- rhombohedral Ra3In4O9 (R-3m): DFT-r2SCAN electron effective mass m_n* (density of states) 0.22 m_e, 300 K effective density of conduction-band states N_C 2.5e+18 cm⁻³, energy separation between the two lowest conduction bands 3.02 eV, effective mass of holes 2.7 m_e, hole density-of-states effective mass 12 m_e, effective DOS N_v (T = 300 K) 1e+21 cm⁻³